Calculated properties

Calculations on initially bare monoclinic WO3(001), after replacing 1.8 O per nm² by S (1.08 nm² cell) with r2SCAN+rVV10 (remark: from a provisional projection) yield a mean S-W ICOHP for added S bonded to 1 W of -8.50 eV and an average S–W ICOBI of added S atoms coordinated to 1 W of 2.01.